Formula	Case	Functional	Remark	Substitution energy E_sub [eV]
sphalerite zinc telluride	Ir substitutional on Zn (Ir(Zn)), 1 out of 16	DFT (PBEsol)	doubtful: the cell isn't fully relaxed	3.0